Calculated properties

cubic aluminum monophosphide (space group No. 216) (in shear on (111) along [11-2], other stresses relaxed) was studied in r2SCAN (remark: this method missed its lab check; another distortion may set in much earlier), where its ideal shear strength τ_max (first peak of true stress vs. strain) equals 8.00 GPa and its theoretical shear strength normalised by the shear modulus equals 0.191. hexagonal carborundum (space group No. 186) (6H polytype, in shear on (0001) along [1-100], other stresses relaxed) was studied in RPBE (remark: the same calculation in r2SCAN missed its lab check; the crystal gives way abruptly), where its ideal shear strength τ_max (first peak of true stress vs. strain) equals 28.4 GPa. Within RPBE, cubic indium monoantimonide (space group No. 216) (in shear on (111) along [-1-12], other stresses relaxed) (remark: the same calculation in r2SCAN missed its lab check) is found to have an ideal shear strength τ_max (first peak of true stress vs. strain) of 3.74 GPa.